DFT results

According to rev-vdW-DF2, the band of the antisymmetric C-H stretch of CH3 bonded to O (6 modes per cell) at the reacting site after the step Hf-O-H* + Ti(OMe)4 → Hf-O-Ti(OMe)3* + MeOH (earlier: HfCl4 binds at O-H and loses Cl as HCl, then H2O replaces the grafted group's Cl with OH, releasing HCl (three times)) on hydroxylated (101) face of α-cristobalite SiO2 with 4.9 OH nm⁻² present as single silanols (cell area 1.6 nm²) (remark: the product may have lower forms) has an average interatomic distance in the bonds that stretch of 1.103 Å.